## AgAu5S2F4 (C2/m)
PBEsol results
remark: doubtful: the cell and its end members may not have kept one structure
energy of mixing ΔE_mix (reference states: Ag3SF2 and Au3SF2, both in space group Immm): 12.96 meV atom⁻¹